Formula, Symmetry, Method, Calculated band gap [eV]
LaCuAlSi2, "I4mm, #107", r2SCAN+D3(BJ)-ATM, 0.00